1. Ba3SbBO3 in P63/mmc, No. 194: Boltzmann equation in r2SCAN wave-like tunneling fraction of the lattice thermal conductivity at 300 K calculated with r2SCAN 6.90 %, ratio of largest to smallest principal lattice thermal conductivity at 300 K from the phonon Boltzmann equation at the r²SCAN level 1.14, worst-direction phonon thermal conductivity kph at 300 K (Boltzmann transport, r2SCAN) 1.67 W/mK, r2SCAN average phonon linewidth-to-frequency ratio at 300 K 3.3 %, Tr(κL)/3 at 300 K from DFT (r2SCAN) and the Boltzmann transport equation 1.83 W/mK